First-principles data

Formula; Space group; Case; Functional; Result
Mo3Ta2W2; C2/m; -1.6% equibiaxial strain in (001); PET-OMat-S (machine-learned potential); "energy relative to the unstrained cell 8.970 meV/atom; mean in-plane stress, positive in tension -5.579 GPa"
AlGa3In4N7P; Pm; +3% equibiaxial strain in (001); GFN1-xTB (tight binding); "energy relative to the unstrained cell 10.36 meV/atom; mean in-plane stress, positive in tension 3.415 GPa"
AlAs2Ga3P2; Pm; -0.8% equibiaxial strain in (001); DFT-PBE; "energy relative to the unstrained cell 1.446 meV/atom; mean in-plane stress, positive in tension -1.263 GPa"
NaLi5P2; P3m1; +2% biaxial strain in the (0001) plane, other dimensions held; DFT-PBEsol; "energy relative to the unstrained cell 3.526 meV/atom; mean in-plane stress, positive in tension 1.933 GPa"
BaCaTi2O6; P4/mmm; +1.5% biaxial strain in the (001) plane, other dimensions held; PET-MAD-S 1.6+D3(BJ) (machine-learned potential); "energy relative to the unstrained cell 7.095 meV/atom; mean in-plane stress, positive in tension 6.083 GPa"
LaLiO4Ti; P4/nmm; -1.5% equibiaxial strain in (001); PBE+D3(BJ); "energy relative to the unstrained cell 2.268 meV/atom; mean in-plane stress, positive in tension -2.066 GPa"
C40 NbSi2; P6422; -1.5% uniaxial strain along [1-100]; PET-OMat-S (machine-learned potential); "energy relative to the unstrained cell 3.064 meV/atom; uniaxial stress, positive in tension -4.552 GPa"
B1 silver monochloride; -; shear strain of +4.5% between the [001] and [110] directions; GFN1-xTB (tight binding); "energy relative to the unstrained cell 0.352 meV/atom; shear stress 0.117 GPa"
Cd4ZnO5; R-3m; +0.8% biaxial strain in the (0001) plane; DFT (LDA); "energy relative to the unstrained cell 1.056 meV/atom; mean in-plane stress, positive in tension 1.748 GPa"
CGe2O2; -; two-dimensional crystal, biaxial strain ε∥ = -1.5%; DFT-PBEsol; "energy relative to the unstrained cell 5.505 meV/atom; mean in-plane stress, positive in tension -2.932 N/m"
SiC; P-6m2; +2% uniaxial strain along [1-100], other dimensions held; r2SCAN+rVV10; "energy relative to the unstrained cell 9.268 meV/atom; uniaxial stress, positive in tension 10.51 GPa"
HfO6Sr2Ti; P4/mmm; -0.5% equibiaxial strain in (100); CHGNet 0.3.0 (machine-learned potential); "energy relative to the unstrained cell 0.651 meV/atom; mean in-plane stress, positive in tension -1.594 GPa"